compound & space group & functional & computed VBM–CBM gap [eV] \\
\hline
monoclinic ordered Ta$_2$CSe$_{0.5}$S$_{1.5}$ & Pm & HSE06+D3(BJ) & 0.00 \\